trigonal scandium tantalum carbide ScTa₄C₄ [No. 164], (101̄2) face by r2SCAN => surface energy 2.5 J/m2
Sr2ErBiO6 [P21/c] by HSE06 => volume 15 Å³/atom
orthorhombic barium hexafluorohafnate [No. 67] by r2SCAN => depth of the self-trapped hole's level 5.19 eV, hole self-trapping energy 2.172 eV
tetragonal lanthanum nickel phosphide LaNi₂P₂ [No. 139], (103) face, spin-unpolarized by r2SCAN => work function 3.4 eV
hexagonal niobium cobalt phosphide Nb₂Co₁₂P₇ [No. 174] by r2SCAN => volume 11 Å³/atom
BaAu2 [P6/mmm] by r2SCAN => shear modulus 18 GPa, Young's modulus 49 GPa
WC-type ZrSe by PBEsol => density 7.28 g/cm³, energy above competing phases -149 meV/atom, states at Fermi level 0.09 per eV per atom
rhombohedral cadmium iridium oxide Cd₃IrO₆ [No. 148], neutral oxygen monovacancy (V_O) by r2SCAN => change of the net moment by a vacancy 2 μB
α-Zn3(PO4)2 [C2/c], interstitial Ag by r2SCAN => binding energy of one added Ag atom -2.36 eV, volume that one added Ag atom takes up 26.1 Å³, change of the cell's net moment with one Ag atom added 0.99 μB
Ti6Tl2O [I4/mmm] by r2SCAN => largest atomic moment 0.68 μB, magnetisation 0.00 T, size of the spin polarisation at Fermi level 0.00 %, lead of parallel spins over the best other order -52 meV per magnetic atom
LaRu2B2 [Fddd], (101) surface by the study of adsorption in HSE06 (starting from r2SCAN's structures) => adsorption energy of H by HSE06 -0.972 eV
cubic HfNb₂Mo intermetallic [No. 225] by r2SCAN => density 10.60 g/cm³, energy above competing phases 132 meV/atom, cohesive energy 6.16 eV/atom, states at Fermi level 1.43 per eV per atom
hexagonal WCo₃ intermetallic [No. 187], (101̄1) face by r2SCAN => surface energy 2.2 J/m2
monoclinic Pb₃Bi(PO₄)₃ [No. 9] by HSE06 => energy of formation -2.0 eV/atom
triclinic Ca₇NbSi₂N₉ [No. 2], (114̄) face by r2SCAN => surface energy 1.0 J/m2
triclinic LiNi₄Cu₇ intermetallic [No. 2] by r2SCAN => theoretical band gap 0.0 eV